DFT results

compound & system & method & remark & C_Q (e²qQ/h) of ⁷¹Ga [MHz] \\
\hline
a-InGaZnO$_4$ model prepared by cooling at 270 K/ps & Ga atom (bonded to 5 O; 3.61 Å from the defect) at interstitial H (charge +1; as a hydroxyl; nearest metals Ga at 2.5 Å, In at 2.7 Å, Zn at 3.0 Å, In at 3.2 Å and Ga at 3.6 Å) & LAK on r2SCAN geometries & such values missed their lab check; a learned potential made the glass; the sign means little, as η is near 1 & 7.5 \\